Computed values

cadmium(II) telluride (CdTe), Au atom occupying a Cd lattice site, charge -1, atom: Te with 1 Au at 2.75 Å and 3 Cd at 2.81 Å, 2.7 Å from the defect
functional: PBEsol ΔSCF on r2SCAN geometries
remark: such values missed their lab check, which had only other elements
ΔEB(Te 3d) relative to the perfect crystal: -0.36 eV